Simulation summary

AuAg3 (P63/mmc), (0001) surface, 4.7 Å film by PBEsol → mean nearest-neighbour distance 2.865 Å, extent of the slab's atomic coordinates along the surface normal 2.398 Å, shortest interatomic distance 2.865 Å
(010) monoclinic GeSiO<sub>4</sub> surface (Pc), 21.2-Å-thick slab by PBEsol → mean nearest-neighbour distance 1.653 Å, extent of the slab's atomic coordinates along the surface normal 20.55 Å, shortest interatomic distance 1.619 Å